Simulation summary

According to HSEsol, BeZnTe2 (space group Pmc21) has a computed minimum direct band gap of 2.652 eV and a directionally averaged hole effective mass (harmonic mean) of 0.339 m0.